Calculated properties

* Si(001)-2×1 with all other surface sites capped by H, gain peak (mostly the antisymmetric Ge-H stretch of GeH3 bonded to Ge) in the infrared difference spectrum (after less before, reacting groups only, field normal to the surface, 20 cm-1 line width) of the step Ge2H6(g) → GeH3* + GeH3* (at neighbouring atoms of two dimers in one row (bare Si and bare Ge)), lateral cell size 2.4 nm²: r2SCAN+rVV10 (remark: the product may have lower forms) harmonic normal-mode frequency 2151 cm-1
* alpha-cristobalite SiO₂ (101) surface carrying 4.9 × 10¹⁴ single silanols/cm², band of the Mo-O stretch of OH bonded to Mo (mixed with the motion of the slab's own bonds; one mode per cell) at the reacting site after the step O-MoCl4* + H2O → O-MoCl3(OH)* + HCl (earlier: MoCl5 binds at O-H and loses Cl as HCl), lateral cell size 1.6 nm²: PBEsol (remark: such values missed their lab check in r2SCAN+rVV10; the product may have lower forms; less sure, as it couples to atoms that were held) harmonic normal-mode frequency 729 cm-1
* β-Si3N4 (P63/m), B on Si's site next to C on N's site, charge +2, C1 symmetry, local vibrational mode: the 3rd highest of 3: r²SCAN (remark: may lie within the host's longitudinal optical band) mode frequency (harmonic) 1139 cm-1, ω_harm (defect B: ¹¹B → ¹⁰B) 1154 cm-1